DFT results

* adlayer of TiCp on Si-terminated C49-TiSi2(021) (axes a < c < b), 1.9 nm² surface supercell: optB88-vdW//rev-vdW-DF2 (remark: not checked against measurements) mean formation energy per adsorbate (0.5 per nm², against Ti(s), CH4(g) and H2(g)) 2.84 eV, mean formation energy per adsorbate (1.1 per nm², against Ti(s), CH4(g) and H2(g)) 2.86 eV, mean formation energy per adsorbate (1.6 per nm², against Ti(s), CH4(g) and H2(g)) 2.86 eV, mean formation energy per adsorbate (2.1 per nm², against Ti(s), CH4(g) and H2(g)) 2.98 eV, mean formation energy per adsorbate (2.6 per nm², against Ti(s), CH4(g) and H2(g)) 3.17 eV, mean formation energy per adsorbate (3.2 per nm², against Ti(s), CH4(g) and H2(g)) 3.33 eV
* the gas-phase dissociation AlMe3(thf) → AlMe3 + THF, thf: tetrahydrofuran: ωB97M-V//ωB97X-D3(BJ) (remark: not checked against measurements) bond dissociation energy at 0 K 0.97 eV